oxidative addition of the H3Si–GeH3 bond to AlBr
functional: CCSD(T) at the basis limit
ΔE‡_ins: 108.98 kJ mol⁻¹
energy of reaction: -76.79 kJ mol⁻¹
singlet–triplet splitting of the attacking species: 277.34 kJ mol⁻¹

oxidative addition of the H3Sn–SnH3 bond to AlF
functional: CCSD(T) at the basis limit
ΔE‡_ins: 86.45 kJ mol⁻¹
energy of reaction: -66.53 kJ mol⁻¹
singlet–triplet splitting of the attacking species: 321.59 kJ mol⁻¹

hydrogen diffusing through the Si⁰-Si³⁺-O linkage in model H of the SiO2/Si(110) interface (entry 52, with Si-Si distance 2.31 Å and Si-O-Si bond angle 146°)
functional: hybrid DFT (HSE06)
E_f (relative to the atom in c-Si): -0.243 eV
ΔE of the hop: 0.507 eV
migration barrier: 1.15 eV

F3Si-OSiF3 undergoing exchange with CF2
functional: MP2 (PySCF, basis: jun-cc-pV(Q+d)Z)
activation barrier: 1.573 eV
ΔE_r: -0.289 eV

O-doped Cu Σ9(114) grain boundary (O replacing Cu at the open site)
functional: PET-MAD (a learned potential)
segregation energy per point defect: -0.906 eV
specific grain-boundary energy: 0.149 J/m^2
excess volume ΔV/A: 0.461 Å

O/Ag(111) after exposure to 1000 L of O2 at 250 K
functional: PET-MAD (a learned potential)
differential E_ads(O) at final coverage: -1.42 eV
average adsorption energy per O atom: -1.41 eV

B for Si in plane 5 (site 4, with 4 Si as neighbours) at a contact of amorphous Ti0.50Si0.50 on Si, sample 1
functional: DFT (r2SCAN)
volume increase due to the dopant: -12.0 Å³
residual energy after dopant removal: 0.00054 eV
magnitude of the volume change remaining once the dopant is removed: 0.089 Å³

Ga_Si at the a-Ti0.50Si0.50/Si contact (plane 5, site 1, 4 Si neighbours, sample 1)
functional: a tunnelling model on r²SCAN (VASP, relaxed)
log10 of the specific contact resistance in Ω cm²: -9.33